Calculated properties

compound	case	functional	remark	enthalpy of reaction at 298 K [eV]
reaction Ir(hfac)(CO)2(g) + 1/4 B2H6(g) → Ir(s) + 1/2 BH2OC(CF3)(CHC(CF3)(O))(g) + 1/2 Hhfac(g) + 2 CO(g)	Hhfac: hexafluoroacetylacetone (enol), hfac: hexafluoroacetylacetonate	CCSD(T) with measured sublimation enthalpies	-	0.47
reaction of WOCl₄(g) with 2 H₂(g) to give W(s), 1/2 O₂(g) and 4 HCl(g)	-	ωB97M(2) with measured sublimation enthalpies	the same calculation in ωB97M-V missed its lab check	3.44
reaction of Mo(CH₂CHCHCH₂)₃ vapor with 3 equiv of H₂ gas yielding solid molybdenum and 6 equiv of C₂H₄ gas	-	CCSD(T) with measured sublimation enthalpies	-	-0.50